Simulation summary

* rhombohedral ZnNiTi(PO4)3 (R3c, rhombohedral): r2SCAN+U distance between the nearest phosphorus and oxygen atoms 1.51 Å, distance between the nearest titanium and oxygen atoms 1.87 Å, distance between the nearest nickel and oxygen atoms 1.92 Å, distance between the nearest zinc and oxygen atoms 2.10 Å
* tetragonal VW2Cr3 (P4/mmm, tetragonal): DFT (r2SCAN) bulk elastic modulus 229 GPa
* monoclinic Y6GeAs2Se3 (C2/m, monoclinic): DFT (r2SCAN) EFG Vzz (Ge) 0.69 ×10²¹ V/m², EFG asymmetry parameter η at the Ge site 0.56, absolute value of the nuclear quadrupole coupling constant of germanium 3.29 MHz, highest Ge NQR frequency 0.535 MHz, EFG Vzz (As) 1.29 ×10²¹ V/m², EFG asymmetry parameter η at the As site 0.23
* rhombohedral K3Zn2F8 (R-3m, rhombohedral): DFT (r2SCAN) Zn atomic magnetic moment μ(Zn) 0.12 μ_B
* triclinic Li2AgPaCl8 (P-1, triclinic): r2SCAN+rVV10 mean atomic volume 25.8 A^3/atom
* Y8InS4 (I4/m): r2SCAN+rVV10 elastic modulus c16 11.3 GPa
* cubic Y2Pd21Si6 (Fm-3m, cubic): DFT (r2SCAN) ε″ (interband, 3 eV) 12, ε″ (interband, 5 eV) 5.8
* rhombohedral Ba2Pt3O8 (R-3m, rhombohedral): r2SCAN + SOC valence-band spin-splitting energy 0.00 meV, valence-band spin-splitting constant 0.00 eV Å, conduction-electron spin splitting 0.00 meV, conduction-band spin-splitting constant α 0.00 eV Å
* hexagonal YMgRh (P-62m, hexagonal): DFT (r2SCAN) spectral position of the reflectivity minimum 580 nm, reflectance R(λ_dip) 53 %
* tetragonal RhPd6Cu (P4/mmm, tetragonal): DFT (r2SCAN) ε″ (interband, 0.5 eV) 121, ε″ (interband, 0.75 eV) 97, ε″ (interband, 1 eV) 68, ε″ (interband, 1.25 eV) 43, ε″ (interband, 1.5 eV) 33, ε″ (interband, 2 eV) 21
* SrSn4 (Imma): DFT (r2SCAN) Drude plasma frequency 5.51 eV, vF,rms 8.80 ×10⁵ m/s, ρ0λ product 15.1 ×10⁻¹⁶ Ω m², minimum unscreened plasma frequency 3.63 eV, Drude plasma energy (maximum over directions) 6.27 eV, ρλ product along the best axis 12.1 ×10⁻¹⁶ Ω m²
* orthorhombic Ni2RuIr2 (Immm, orthorhombic): DFT (r2SCAN) Drude plasma frequency 5.91 eV, vF,rms 3.74 ×10⁵ m/s, ρ0λ product 5.83 ×10⁻¹⁶ Ω m², minimum unscreened plasma frequency 5.20 eV, Drude plasma energy (maximum over directions) 6.57 eV, ρλ product along the best axis 4.82 ×10⁻¹⁶ Ω m²
* tetragonal CuMoSbO6 (P42nm, tetragonal): r2SCAN+U absolute value of the nuclear quadrupole coupling constant of molybdenum 2.85 MHz, highest Mo NQR frequency 0.849 MHz, EFG Vzz (Sb) -10.5 ×10²¹ V/m², EFG asymmetry parameter η at the Sb site 0.61, absolute value of the nuclear quadrupole coupling constant of antimony 138 MHz, highest Sb NQR frequency 38.8 MHz
* tetragonal ZrPd9Te2 (P4/mmm, tetragonal): DFT (r2SCAN) zirconium 4d density of states at the Fermi energy per eV per zirconium atom 0.40, palladium 4d density of states at the Fermi energy per eV per palladium atom 0.40, tellurium 5s density of states at the Fermi energy per eV per tellurium atom 0.051, tellurium 5p density of states at the Fermi energy per eV per tellurium atom 0.84
* monoclinic InTeF (P21/m, monoclinic): r2SCAN+rVV10 ΔHf -1.44 eV atom⁻¹
* monoclinic La4Mg3Fe2 (P2/m, monoclinic): DFT (r2SCAN) average Bader volume per La atom 29.5 Å^3, average Bader volume per Mg atom 26.6 Å^3, average Bader volume per Fe atom 26.9 Å^3
* orthorhombic ScHf2Zr (Imm2, orthorhombic): DFT (r2SCAN) Fermi-level DOS including spin-orbit effects 0.63 per eV per atom, binding energy per atom relative to free atoms (SOC included) 5.41 eV atom⁻¹
* monoclinic KNb(PO4)2 (C2/c, monoclinic): DFT (r2SCAN) absolute value of the nuclear quadrupole coupling constant of niobium 33.1 MHz, highest Nb NQR frequency 5.33 MHz, EFG Vzz (P) -5.42 ×10²¹ V/m², EFG asymmetry parameter η at the P site 0.11
* tetragonal MgMnInO4 (P4122, tetragonal): r2SCAN+U m* of holes parallel to the (001) plane 38 m₀, hole effective mass along the c axis 5.0 m₀
* Nb2VFe3 (P63/mmc): DFT (r2SCAN) (remark: metallic, and in good metals electrons carry most of the heat) bulk-to-shear modulus ratio 2.04, speed of sound (longitudinal) 6.22 km s⁻¹, transverse sound velocity 3.39 km s⁻¹, average speed of sound 3.78 km s⁻¹, Debye temp. 467 K, minimum lattice thermal conductivity 1.2 W/m·K
* monoclinic Hf2Se3 (P21/m, monoclinic): DFT (r2SCAN) distance between the nearest hafnium and selenium atoms 2.64 Å
* hexagonal CsVBr3 (P63/mmc, hexagonal): r2SCAN+U+rVV10 modulus of rigidity 9.6 GPa, Young's modulus (Y) 24.8 GPa, Poisson's ratio ν 0.29, density ρ 4.54 g/cc, bulk modulus (K) 19.6 GPa, universal anisotropic index 1.3
* orthorhombic rubidium germanium triiodide (Pnma, orthorhombic): r2SCAN+rVV10 shifted to the HSE06 gap zero-frequency electronic refractive index 2.37, high-frequency relative permittivity 5.63, n at 589 nm 2.58, zero-frequency electronic birefringence Δn(0) 0.105, birefringence at 589 nm 0.161, Abbe number Vd 8.1
* CaLaPd5Si2 (P4/mmm): DFT (r2SCAN) EFG Vzz (Ca) -1.62 ×10²¹ V/m², EFG asymmetry parameter η at the Ca site 0.00, absolute value of the nuclear quadrupole coupling constant of calcium 1.60 MHz, highest Ca NQR frequency 0.343 MHz, EFG Vzz (La) -1.00 ×10²¹ V/m², EFG asymmetry parameter η at the La site 0.00